First-principles data

crystal; symmetry; system; method; remark; work function [eV]
Mn3N2; R-3c; (0001) surface, 9.1 Å film; LDA; doubtful: the result may owe much to the strain of another method's geometry; 5.43
orthorhombic ditantalum silicide; Pnma, no. 62; (100) surface plane, 6.7 Å slab; LDA; -; 3.93